DFT results

## a CuInP2S6-type monolayer of CuGaP2Se6, uniform polarization reversal at fixed lattice, at the transition state
r²SCAN+rVV10 results
remark: not checked against measurements
Cu–Se bond length at 6-coordinated Cu: 2.68 Å
Ga–Se bond length at 6-coordinated Ga: 2.63 Å